NiTiZn2 [F-43m, cubic] by r2SCAN → E_form -0.31 eV/atom
HfP [Fm-3m, cubic] by r2SCAN → calculated electronic band gap 0.00 eV